Simulation summary

Within BEEF-vdW on rescaled rev-vdW-DF2 geometries, one P atom filling a single Ni vacancy 4.3 Å beneath the Al-terminated (100) facet of NiAl (remark: the same calculation in rev-vdW-DF2 missed its lab check on pure metals; the clean slab may be magnetic) is found to have an energy to replace one nickel atom with phosphorus, referred to gaseous PH3 less 3/2 H2 and to ferromagnetic solid nickel of 2.14 eV.

a single Sn-for-Rh substitution in the uppermost atomic plane of Rh(110) was studied in BEEF-vdW on rescaled rev-vdW-DF2 geometries (remark: the same calculation in rev-vdW-DF2 missed its lab check on pure metals), where its formation energy of substitutional Sn on the Rh site (relative to bulk solid α-Sn and Rh) equals -2.18 eV.

Within r2SCAN+rVV10 on rescaled rev-vdW-DF2 geometries, a single Ti-for-Pd substitution in the uppermost atomic plane of Pd(111) (remark: the same calculation in rev-vdW-DF2 missed its lab check on pure metals) is found to have a substitution energy of Ti for Pd relative to bulk Ti and bulk Pd of -2.90 eV and a solute segregation energy (zero at the corresponding site 4.5 Å deep, negative where this site is more stable) of 0.61 eV.

one N atom filling a single Zr vacancy 4.3 Å beneath the Si-terminated (021) facet of ZrSi2 (axes c < a < b, N relaxes off the site) was studied in BEEF-vdW on rescaled rev-vdW-DF2 geometries (remark: the same calculation in rev-vdW-DF2 missed its lab check on pure metals), where its substitution energy of N for Zr (N referenced to gas-phase NH3 minus 3/2 H2, Zr to solid Zr) equals 4.20 eV and its solute segregation energy (zero at the corresponding site 4.6 Å deep, negative where this site is more stable) equals -0.43 eV.